ZnSc$_2$O$_4$ spinel ((001) biaxial strain, ε = -2%) was studied in r2SCAN+D3(BJ), where its E(ε) − E(0) equals 7.541 meV atom⁻¹ and its mean in-plane stress σ$_∥$ (positive = tensile) equals -5.224 GPa.